We ran DFT (r2SCAN) on silicon-site molybdenum (Mo_Si) in cubic perovskite SrSiO₃ (1 in 8) and found that its calculated largest eigenvalue gap in the neighborhood of the Fermi level is 1.627 eV. When Nb10Se3O (Amm2) is calculated with r2SCAN+rVV10 (remark: doubtful: it includes the strain energy of another functional's geometry), the formation energy per atom is -0.62 eV/atom. We ran DFT-PBEsol on ordered Mg₀.₂₅Zn₀.₇₅O(010) (P2₁/m, #11) (7.5 Å film) and found that its surface energy σ is 1.78 J/m2. When phosphorus-site sulfur (S_P) (site 2 of 5) in In₄Ga₂P₅As (Cm, #8) (1 in 15) is calculated with DFT (r2SCAN), the cell parameter a is 13.50 Å, the cell length b is 4.133 Å, the c lattice constant is 11.56 Å, the average distance from the impurity site to the 4 nearest atoms is 2.588 Å and the volumetric strain based on volume per atom is 0.579 %. When NbPd₂(100) (I4/mmm, #139) (8.4 Å film) is calculated with MACE-MPA-0 (machine-learned potential), the surface energy σ is 2.11 J/m2. When Sc₆Sn₂O (P3̄m1, #164) is calculated with DFT (r2SCAN), the cell parameter a is 6.323 Å and the c lattice constant is 5.151 Å. We ran DFT-PBEsol on Y substituting for Ca in Ca2PtAu (Fm-3m) (1 in 16) and found that its mean density of states in a window of roughly ±0.4 eV centred on EF is 0.466 states/eV per atom. When a neutral bromine vacancy (V_Br) (site 2 of 2) in NaLi₂BiBr₆ (R3, #146) (40-atom cell) is calculated with DFT (r2SCAN), the average displacement of first-nearest-neighbor atoms away from the defect site is 0.121 Å and the maximum displacement of a host atom from its unrelaxed position is 0.370 Å. When phosphorus-site arsenic (As_P) (6-fold site) in Ca₃Al₂P₄ (C2/c, #15) (1 in 16) is calculated with hybrid DFT (HSE06) (remark: doubtful: it includes the strain energy of another functional's geometry), the energy of substitution is 0.17 eV. We ran HSE06+D3(BJ) on a 2D slab of TiS₂ (C2/m, #12) (3 layers) (remark: doubtful: this k-mesh is coarse for a metal) and found that its IP is 6.27 eV. We ran rev-vdW-DF2 on titanium-site bismuth (Bi_Ti) (site 1 of 2) in hexagonal BaTiO₃ (P6₃/mmc, #194) (1 in 6) and found that its total spin magnetic moment of the cell is 0.938 Bohr magnetons and its max. atomic spin moment ms is 0.161 Bohr magnetons. When LaMoO₄ (C2/c, #15) is calculated with DFT-PBEsol, the longitudinal wave velocity of the polycrystalline aggregate is 5.903 km s⁻¹, the vt (polycrystal) is 3.028 km s⁻¹ and the Debye temperature from elastic constants is 425.7 K.